## reaction Ru(EtCp)2* → Ru(cyclo[C(CHCH3)CHCHCHCH])(EtCp)* + H* on Ru(0001)
r2SCAN+rVV10//rev-vdW-DF2 results
remark: this method puts whole depositions too far uphill
reaction energy (each species adsorbed separately): -2.22 eV

## clean molybdenum (110) surface, reaction [C5H7O2]* + MoO2Br2 → Br* + [C5H7O2]MoO2Br* at a full inhibitor layer of acetylacetone (enol) (bound by Hacac → C5H7O2* + ½ H2; 3.3 per nm²), 1.54 nm² cell
optB88-vdW//r2SCAN+rVV10 results
remark: not checked against measurements
reaction energy (from the separated reactants to the adsorbed products): -0.34 eV